Simulation summary

Within r²SCAN, VNi4Si (Pmn2_1) is found to have a magnetic moment of 0.14 μB per atom.

Fe4Co4Rh (P4/mbm) was studied in r²SCAN, where its theoretical density equals 8.75 g/cc, its E_hull (compound itself excluded from the hull) equals 19 meV atom⁻¹, its cohesion energy equals 4.96 eV atom⁻¹ and its density of states at the Fermi energy equals 0.56 per eV per atom.

Within HSEsol, LaAgSe2 (Amm2) is found to have a magnetic moment of 0.00 μB per atom.

Within r²SCAN, LaPd2Ga3 (P6/mmm) is found to have a magnetic moment of 0.00 μB per atom.

Zr2Cu4Ga (R-3m) was studied in r²SCAN, where its formation energy per atom equals -0.23 eV atom⁻¹.

Mg2Rh (I4/mmm) was studied in GGA-PBE, where its magnetic moment equals 0.00 μB per atom.

Ta2Be2C3 (P6_3/mmc) was studied in r²SCAN, where its volume equals 9.4 A^3/atom.

ICl3 (P-1) was studied in diffusion Monte Carlo on cohesion (with LDA's fixed nodes), where its atomisation energy per atom calculated with diffusion QMC equals 1.54 eV atom⁻¹.